rev-vdW-DF2 run on conversion of surface-bound cyclo[C(CHCH)CH(O)CHCHCHCH] to cyclo[C(CHC)CH(O)CHCHCHCH] by O adatoms, with OH* as co-product, on Ru(10-15) finished: stretched C-H bond length in the TS geometry (bond breaking) = 1.25 Å, transition-state H–O distance for the bond being formed = 1.40 Å, TS imaginary mode frequency with a frozen slab (absolute value) = 1060 cm⁻¹, net adsorbate charge at the transition state from Bader analysis = -1.93 e, zero-point vibrational energy correction to the forward reaction barrier = -0.05 eV
rev-vdW-DF2 run on the reaction CH3CH(CH3)OH* → CH3C(CH3)OH* + H* on Rh(111) finished: stretched C-H bond length in the TS geometry (bond breaking) = 1.49 Å, TS imaginary mode frequency with a frozen slab (absolute value) = 781 cm⁻¹, net adsorbate charge at the transition state from Bader analysis = 0.08 e, zero-point vibrational energy correction to the forward reaction barrier = -0.16 eV
rev-vdW-DF2 run on reaction Mo((CH3)3CN)2(N(CH3)2)2* + O* → Mo(CH3C(CH2)(CH3)N)((CH3)3CN)(N(CH3)2)2* + OH* on Mo(110) finished: stretched C-H bond length in the TS geometry (bond breaking) = 1.46 Å, transition-state H–O distance for the bond being formed = 1.22 Å, TS imaginary mode frequency with a frozen slab (absolute value) = 1306 cm⁻¹, net adsorbate charge at the transition state from Bader analysis = -2.37 e, zero-point vibrational energy correction to the forward reaction barrier = -0.17 eV
rev-vdW-DF2 run on the reaction cyclo[CCCH2CH2CCCH2CH]* → cyclo[CCCH2CHCCCHCH2]* + H* on Ir(211) finished: stretched C-H bond length in the TS geometry (bond breaking) = 1.57 Å, TS imaginary mode frequency with a frozen slab (absolute value) = 786 cm⁻¹, net adsorbate charge at the transition state from Bader analysis = -0.65 e, zero-point vibrational energy correction to the forward reaction barrier = -0.15 eV
rev-vdW-DF2 run on Al3Sc(111), Al/Sc-terminated: cyclo[CCHCHCHCH]* → cyclo[CCCHCHCH]* + H* finished: stretched C-H bond length in the TS geometry (bond breaking) = 1.64 Å, TS imaginary mode frequency with a frozen slab (absolute value) = 1348 cm⁻¹, net adsorbate charge at the transition state from Bader analysis = -2.24 e, zero-point vibrational energy correction to the forward reaction barrier = -0.18 eV
rev-vdW-DF2 run on surface reaction CH3N(CH3)CH2C_ads → CH3N(CH3)CHC_ads + H_ads on NiAl(110), Al/Ni termination finished: stretched C-H bond length in the TS geometry (bond breaking) = 1.57 Å, TS imaginary mode frequency with a frozen slab (absolute value) = 888 cm⁻¹, net adsorbate charge at the transition state from Bader analysis = -1.37 e, zero-point vibrational energy correction to the forward reaction barrier = -0.16 eV